Compound & Symmetry & Case & Theory & γ$_{surf}$ [J/m2] \\
\hline
Ca$_{5}$Ag$_{3}$ & I4/mcm & (101)-oriented surface, terminated by a half-occupied layer of Ca over Ca and Ag & r2SCAN meta-GGA & 0.67 \\
ordered Y$_{3}$SiTe$_{0.5}$Se$_{1.5}$ & C2/m & (11-2)-oriented surface, terminated by Y$_{6}$Si$_{2}$TeSe$_{3}$ over Y$_{6}$Si$_{2}$TeSe$_{3}$ & r²SCAN+rVV10 & 0.80 \\
Ti2MoC2 & C2/m & (010) surface, ending in Ti2MoC2 over Ti2MoC2 & r2SCAN meta-GGA & 1.93 \\
CuTa2O6 & P42/mnm & (110) surface, ending in 3 O over Cu2Ta4O6 & r2SCAN meta-GGA & 0.98 \\
PtTl2Cl6 & Fm-3m & (111)-oriented surface, TlCl3-terminated, with Pt beneath & r²SCAN+rVV10 & 0.19 \\
CaY$_{4}$Bi$_{5}$ & Immm & (011)-oriented surface, terminated by a half-occupied layer of Ca over Bi & r²SCAN+rVV10 & 0.85 \\
MgAu$_{2}$F$_{8}$ & P2$_{1}$/c & (011)-oriented surface, terminated by F over F, Au, F and F & r2SCAN meta-GGA & 0.30 \\
Sr$_{4}$BiO$_{6}$ & R-3c & (01-12)-oriented surface, terminated by a half-occupied layer of Bi over O & r2SCAN meta-GGA & 0.63 \\